Simulation summary

formula, symmetry, case, functional, result
cubic Ge1 Sb1 V6, Pm-3, "silicon-for-antimony substitution (Si_Sb), site fraction 1/4", PET-OMat-S (machine-learned potential), substitution energy -1.20 eV
SrV2O5, Pmmn, "Cr substituting for V, 1 in 8", r²SCAN+rVV10, total spin magnetic moment of the cell 1 μB; max. atomic spin moment m_s 1.660 μB
Co3GaAl2, P4/mmm, "(110) surface, 6.0 Å film", PBEsol, average nearest-neighbor distance 2.411 Å; z_max − z_min of the slab's atomic positions 4.388 Å; minimum interatomic distance 2.361 Å
Hf2ZrS4Se2, C2, "sheet, 1 layer", MGGAC, E_vac − E_CBM 5.23 eV
Fe4ZnGa, C2/m, "(110) surface, 10.5 Å film", HISS, total magnetic moment per atom 1.89 μ_B/atom
Zr3Co2Au, P4/mmm, -, TM, spin polarization near the Fermi level 28.76 %; max. atomic spin moment m_s 1.244 μB
rhombohedral Mg3 Zr2, R-3m, "titanium-for-zirconium substitution (Ti_Zr), site fraction 1/14", HSE06, substitution energy 0.19 eV
orthorhombic Ag2 Bi1 Sb1 Se4(110), Imma, t_film = 8.6 Å, r²SCAN, "computed direct gap E_g,dir 1.105 eV"